Formula & Symmetry & System & Theory & Remark & Result \\
\hline
WMoSe$_2$Te$_2$ & Cm, monoclinic & two-dimensional structure, 1 layer & r2SCAN & - & E$_{vac}$ − E$_{CBM}$ 3.67 eV \\
InAl$_2$As$_3$ & I-4m2, tetragonal & (100) surface, 6.2 Å film & PBEsol & - & ionization energy 5.13 eV \\
Al$_4$PAsSb$_2$ & P1, triclinic & neutral antimony vacancy (site 2 of 2), 32-atom cell & PBEsol & doubtful & total spin magnetic moment of the cell 0.179 Bohr magnetons; largest local spin magnetic moment μ$_{spin}$ 0.012 Bohr magnetons \\
NaGaSi$_2$O$_6$ clinopyroxene & - & antimony-on-silicon substitution, 25% Sb & PBE & - & length of lattice vector a 10.43 Å; b 9.240 Å; c lattice constant 5.366 Å; ⟨d⟩ from the doped site to its 4 NNs 2.039 Å; atomic volume change ΔΩ/Ω$_0$ 12.84 % \\